Task: estimate the DD-r2SCAN result for a titanium substitutional on aluminum in zinc blende aluminium arsenide (space group F$\bar{4}$3m) (μ$_{tot}$(q = 0) = 1 μB, μ$_{tot}$(q = -1) = 2 μB) (remark: such barriers missed their lab check, and real ones can be far lower).
Answer: ΔE$_{b}$ for electron capture, q = 0 (classical, from potential energy curves along the configuration coordinate) 0.43 eV and E$_{b}$ (Marcus), electron capture, q = 0 0.37 eV

Task: estimate the HSE06 on r2SCAN geometries result for an O atom (bonded to 3 Ga; 2.85 Å from the defect) at an O vacancy (charge 0; the missing O was bonded to 2 Ga and 1 Zn; nearest metals Ga at 1.4 Å, Ga at 1.7 Å, Zn at 2.3 Å, Ga at 3.1 Å and Ga at 3.1 Å) in amorphous gallium zinc oxide with an atomic Ga:Zn ratio of 2:1 (remark: such values missed their lab check; a learned potential made the glass).
Answer: electric quadrupole coupling constant C_Q of the O-17 nucleus 6.26 MHz

Q: What does DFT (r2SCAN) give for an O atom (bonded to 1 In and 2 Ga; 3.31 Å from the defect) at an O vacancy with one H 2.8 Å away (charge -1; as H on metal; the missing O was bonded to 3 Ga; the metals nearest to the vacant site are Ga at 1.5 Å, Ga at 1.7 Å, Ga at 2.2 Å, Ga at 3.2 Å and Ga at 3.3 Å) in amorphous indium gallium oxide with an atomic In:Ga ratio of 1:5 (remark: such values missed their lab check; a learned potential made the glass; metals trap two of the electrons, and in HSE06 such forms are almost never as stable as charge +1)?
A: The electric quadrupole coupling constant C_Q of the O-17 nucleus is 6.62 MHz and the electric-field-gradient (EFG) asymmetry η is 0.26.

Q: What does r2SCAN+rVV10 give for the reaction WF5* → WF4* + F* (further dissociation; following WF6 → WF5* + F*; the grafted W is bonded to five Co of the surface) on bare Co(0001) (0.84 nm² cell)?
A: The ZPE correction to E$_{a}$ is -0.02 eV and the zero-point correction to ΔE$_{rxn}$ is -0.02 eV.

Q: What does rev-vdW-DF2 give for the surface step Al(CH$_{3}$)$_{2}$Cl(ads) → Al(CH$_{3}$)Cl(ads) + CH$_{3}$(ads) on Al/Rh-terminated RhAl(110) with a preadsorbed F coverage of 11.9 nm⁻² (supercell area of 1.01 nm²) (remark: this method missed its lab check on clean surfaces' barriers; the layer has a lower arrangement that the search missed; the saddle has no imaginary mode on a rigid slab; the surface itself rearranges; the layer rearranges into a higher form than its reference, and a lower one may exist; may include a further rebuilding of the surface; it binds differently on the clean surface)?
A: The difference in gas-referenced transition-state energy between the covered and clean surfaces (covered − clean) is -0.05 eV.

Q: What does r2SCAN+rVV10 give for Cl on N's site beside a vacancy of N in free-standing monolayer h-BN (remark: not checked against measurements)?
A: The binding energy E$_{b}$ (neutral pair from neutral constituents, positive if bound) is 2.04 eV.

Q: What does DFT (r2SCAN) give for interstitial hydrogen in amorphous indium zinc oxide (In:Zn = 5:1) (per-site values, averaged) (remark: a learned potential made the glass; not checked against measurements; leaves out levels buried in the valence band, so may be too shallow; some of its traps are shallow in r2SCAN, and may ionise in a larger cell)?
A: The E$_{KS}$ − E$_{CBM}$ of the filled defect level, charge -1, hydroxyl plus two trapped electrons is -0.01 eV.

Q: What does DFT (r2SCAN) give for N replacing C at a full screw dislocation in SiC (carborundum) (space group F$\bar{4}$3m) (Burgers vector 1/2⟨110⟩, line along ⟨110⟩, core structure: glide set, reconstructed with a double period, one defect per 12.3 Å of line) (remark: this method missed its lab check in Si; for the charge and state that HSE06 prefers)?
A: The binding energy to the dislocation (positive = attractive) at a Fermi level 0.28 eV above the VBM is 0.36 eV and the binding energy to the dislocation (positive = attractive) at a Fermi level 1.72 eV above the VBM is 1.28 eV.

Q: What does r2SCAN+rVV10//rev-vdW-DF2 give for the reaction Rh(CH2CHCHCH2)(Cp)* → Rh(CH2CHCHCH)(Cp)* + H* on Rh(100) (remark: this method puts whole depositions too far uphill; an adsorbate's ring lies on the surface, and has nearly left its metal)?
A: The energy change of the surface reaction, each species adsorbed on its own is -0.40 eV.

Q: What does r2SCAN-D4//ωB97X-D3(BJ) give for the gas-phase protolysis Ni(tmeda)ClF + HF → Ni(tmeda)F2 + HCl (tmeda: tetramethylethylenediamine) (remark: the same calculation in ωB97M-V missed its lab check on transition metals' reaction enthalpies)?
A: The enthalpy change of the reaction at 298 K is 57.7 kJ mol⁻¹.

Q: What does r2SCAN with HSE06 band edges give for Cr on Si's site in Si2CN4 (space group Aea2) (remark: less sure for a partly filled d or f shell; the host's gap may be too narrow; this method missed its lab check)?
A: The (+/0) donor level above the valence band is 1.13 eV, the (+/0) donor level below the conduction band is 4.64 eV, the (0/-) acceptor level above the valence band is 2.97 eV and the (0/-) acceptor level below the conduction band is 2.80 eV.

Task: estimate the r2SCAN+rVV10 on rev-vdW-DF2 geometries result for an ordered monolayer of the phosphonic acid C11H25O3P (R-PO(OH)2 → RPO3H* + ½ H2, R = undecyl) on bare Pt(111) (5 molecules per nm², 1 per cell) (remark: not checked against measurements).
Answer: Φ$_{bare}$ 5.84 eV

Task: estimate the DFT (r2SCAN) result for an O atom (bonded to 3 Ga; 3.34 Å from the defect) at an O vacancy with one H 3.9 Å away (charge +1; as H on metal; the missing O was bonded to 3 Ga; the metals nearest to the vacant site are Ga at 1.8 Å, Ga at 2.1 Å, Ga at 2.4 Å, Ga at 2.9 Å and Ga at 3.2 Å) in amorphous gallium zinc oxide with an atomic Ga:Zn ratio of 5:1 (remark: such values missed their lab check; a learned potential made the glass).
Answer: electric quadrupole coupling constant C_Q of the O-17 nucleus 4.74 MHz and electric-field-gradient (EFG) asymmetry η 0.14

Q: What does RPBE on r2SCAN geometries give for Si on Nb's site in amorphous NbN (mean over sites) (remark: not checked against measurements; a learned potential made the glass; some hops end in hardly any well; sites were chosen for an easy hop of the host's atom)?
A: The E$_{m}$ (hop into adjacent Nb vacancy) is 1.18 eV.

Q: What does r2SCAN ΔSCF on r2SCAN+rVV10 geometries give for a Ta atom (bonded to 5 Cl, and to Ge of the surface) of intact adsorbed TaCl5 on bare Si$_{0.5}$Ge$_{0.5}$(100) slab with surface dimers buckled in a p(2 × 2) pattern (0.82 nm⁻² coverage) (remark: not checked against measurements; one random arrangement of the alloy; partly dissociated, with a bond stretched by over 18%; less sure, as electrons probably drifted into a level that the hole pulls down; less sure for a transition metal in a compound)?
A: The Ta 4f7/2 core-level shift with respect to Ta bound to 5 Cl atoms in gaseous TaCl$_{5}$ is -3.08 eV and the final-state term of ΔBE(Ta 4f7/2) vs. gas-phase TaCl$_{5}$ (reference Ta bonded to 5 Cl) is -2.68 eV.

Task: estimate the DFT (r2SCAN) result for an O atom (bonded to 1 In and 3 Zn; 3.77 Å from the defect) at an O vacancy holding one H (charge +1; as H on metal; the missing O was bonded to 2 In and 2 Zn; nearest metals In at 1.9 Å, Zn at 2.0 Å, Zn at 2.2 Å, In at 3.0 Å and Ga at 3.0 Å) in a-In–Ga–Zn–O with cation ratio In:Ga:Zn = 1:1:4 (remark: such values missed their lab check; a learned potential made the glass).
Answer: electric quadrupole coupling constant C_Q of the O-17 nucleus 2.69 MHz and electric-field-gradient (EFG) asymmetry η 0.21

Task: estimate the DFT (r2SCAN) result for the V_Ti–O complex in TiC (titanium(IV) carbide) (space group Fm$\bar{3}$m) (O environment: 5 Ti + 2 C, off-lattice host C).
Answer: closest O-Ti contact 2.06 angstrom, closest O-C contact 2.67 angstrom, d(O–V_C) with the vacancy at the nearest ideal C site 0.17 angstrom and off-centre distance of O from the nearest Ti vacancy site 2.3 angstrom

Task: estimate the optB88-vdW//rev-vdW-DF2 result for CH3NH2 adsorbed on Si-terminated Mo5Si3(110) (remark: the same calculation in rev-vdW-DF2 missed its lab check).
Answer: E$_{ads}$ (negative if bound) -1.11 eV and energy of formation from CH$_{4}$(g), NH$_{3}$(g) and H$_{2}$(g) -0.08 eV

Q: What does LAK on r2SCAN geometries give for a Zn atom (bonded to 4 O; 2.94 Å from the defect) at an O vacancy (charge 0; the missing O was bonded to 1 In and 2 Ga; nearest metals Ga at 1.6 Å, In at 1.7 Å, Ga at 2.2 Å, Zn at 2.9 Å and In at 3.1 Å) in amorphous In-Ga-Zn oxide (In:Ga:Zn = 2:3:1) (remark: such values missed their lab check; a learned potential made the glass)?
A: The nuclear quadrupole coupling constant C_Q of ⁶⁷Zn is 21.0 MHz.

Task: estimate the DLPNO-CCSD(T)/CBS//B3LYP-D4 plus ωB97M-V/SMD solvation result for the aqueous cleavage of the Ge-H bond of GeH3-H by water (helped by NH3) (3 further explicit waters, etchant at 1 mol/L, direct path with no adduct) (remark: this method missed its lab check; ωB97M-V's barriers for Ge and SiGe are far above those from measured etch rates).
Answer: ΔG‡ at 25 °C (maximum rise in G from the reactants or any prior minimum) 165.1 kJ mol⁻¹ and log10 of the reaction rate per bond in 1/s from the Eyring equation at 25 °C with 1 M etchant -16.1

Task: estimate the DFT (r2SCAN) result for an O atom (bonded to 1 In and 2 Ga; 2.76 Å from the defect) at an O vacancy (charge +2; the missing O was bonded to 1 In and 2 Ga; nearest metals Ga at 2.1 Å, Ga at 2.2 Å, In at 2.3 Å, Ga at 3.2 Å and In at 3.5 Å) in amorphous indium gallium oxide with an atomic In:Ga ratio of 2:1 (remark: not checked against measurements; a learned potential made the glass; without the cell's charged background, about 0.2 eV higher per unit of positive charge; with the core hole its sign may differ).
Answer: O 1s binding energy shift in the initial-state approximation, relative to the O mean in the pristine film -0.10 eV and initial-state O 1s core-level binding energy shift relative to the same atom in the defect-free structure 0.41 eV

Q: What does LAK with a full core hole on r2SCAN geometries give for an O atom (neighbours Ga at 1.84 Å (which has 4 O), Zn at 2.00 Å (5 O), Zn at 2.05 Å (4 O), Ga at 2.14 Å (5 O)) in amorphous In-Ga-Zn oxide (In:Ga:Zn = 2:1:3) (defect-free, quenched sample 7, 1 eV broadening, energy scale calibrated to ZnO's measured peak) (remark: not checked against measurements; a learned potential made the glass)?
A: The O K-edge XAS peak cross-section (1st of 2 peaks) is 0.73 Mb and the O K-edge absorption cross section at the 2nd of 2 peaks is 1.01 Mb.

Task: estimate the PBEsol on rescaled r2SCAN geometries result for an excess fluorine atom in a-Ti$_{42}$C$_{17}$N$_{41}$ (single cell, most stable site, neighbours Ti 1.96, Ti 2.03, N 2.52 Å, no ZPE) (remark: not checked against measurements; a learned potential made the glass).
Answer: energy of solution per solute atom at the most favorable site with respect to gas-phase F$_{2}$ -4.18 eV

Q: What does r2SCAN+rVV10//rev-vdW-DF2 give for the reaction Ta(N(CH3)2)5(NH2)* + H* → Ta(N(CH3)2)4(NH2)* + HN(CH3)2* on N-terminated ε-TaN(10-11) (remark: the same calculation in rev-vdW-DF2 missed its lab check; only an estimate, as no saddle converged)?
A: The E$_{act}$ vs. separately adsorbed reactants is 0.57 eV.